r2SCAN meta-GGA gives TiTaV2Ge2 [P4mm] an atomic volume of 15 Å³/atom.